First-principles data

cubic Y2O3 (Ia-3) / r2SCANh / formation enthalpy -3.89 eV/atom; vs experiment: formation enthalpy = -1906 kJ/mol (298 K)
tetragonal Ag₆BaGe₂ (P4/mmm, #123) / r2SCAN+rVV10 / formation enthalpy -0.17 eV/atom